hybrid DFT (HSE06) predicts that tetragonal BaO2 has a computed min. direct gap of 3.85 eV.
DFT (r2SCAN) predicts that tetragonal CdPd5As [P4/mmm] has a ΔE_f of -0.41 eV per atom.
DD-r2SCANH with spin-orbit coupling gives alumotantite (TaAlO4) a smallest vertical gap relative to the band gap E_g, both from DD-r2SCANH of 0.04 eV.
derived from a search for surface states (r2SCAN) gives orthorhombic BeGeN2 [Pmc2_1] a semilocal E_g(surface)/E_g(bulk) of 99 %.
r2SCAN+U predicts that orthorhombic GaMn2O4 [Imma] has a bulk modulus B_0 of 167 GPa.
hybrid DFT (HSE06) predicts that monoclinic MgNa2SiO4 [Pc] has a computed E_gap of 5.72 eV.
DFT-PBEsol gives β-Nb2C a cell volume per atom of 13.8 Å3/atom.
r2SCANh gives tetragonal ScAsTe [P4/nmm] a ΔE_f of -1.10 eV per atom.
the study of adsorption in HSE06+D4 (starting from r2SCAN's structures) predicts that an α-Sn2Pd(102) slab has a H adsorption energy (HSE06+D4) of 0.15 eV, an energy of adsorption of CO from the D4-corrected HSE06 hybrid functional of -0.92 eV and a hydrogen adsorption energy minus CO adsorption energy from HSE06 with the D4 dispersion correction of 1.08 eV.
RPA, on RPBE's structures predicts that an orthorhombic Pd2Mn(010) slab [Pnma] has a H adsorption energy (RPA) of -0.32 eV.
r2SCAN+rVV10 gives trigonal Mg2SrCl6 [P-31m] a net spin moment of 0.00 Bohr magnetons per atom.
DFT (r2SCAN) gives trigonal Zn2CaAs2 [P-3m1] a modulus of rigidity (G) of 41 GPa and an elastic modulus of 102 GPa.
DFT (r2SCAN) predicts that orthorhombic InCa3P3 [Pnma] has a cell volume per atom of 24.1 Å3/atom.
hybrid DFT (HSE06) predicts that rhombohedral NbKO3 [R-3] has a computed E_gap of 5.57 eV.
DFT (r2SCAN) gives rhombohedral SnCu6Pd12 [R-3] a volumetric mass density of 10.95 g/cm³, an energy above the lowest-energy combination of other phases of 31 meV atom⁻¹, a cohesion energy of 4.15 eV per atom and a DOS(E_F) of 0.54 per eV per atom.
DFT (r2SCAN) gives tetragonal GaSiO3 [I4_1/a] an energy gain on self-trapping of an excess electron of 0.97 eV and an electron polaron level below the CBM of 1.84 eV.